First-principles data

DFT (LDA) predicts that CsCl-type CoFe (-3% biaxial strain parallel to (111)) (remark: without LO-TO splitting) has a highest Γ-point phonon frequency of 284 cm^-1. HSE03 predicts that Al2MoNi (space group Fm-3m) (+3% biaxial strain parallel to (001)) (remark: without LO-TO splitting) has a highest Γ-point phonon frequency of 314 cm^-1.